compound; theory; energy relative to the diamond structure [meV/atom]
lonsdaleite silicon; PET-OMat-S (machine-learned potential); 7.44